V5CoRu6 [Cmmm]; r2SCAN; d_NN(V–Ru) 2.52 Å; d_NN(Co–Ru) 2.60 Å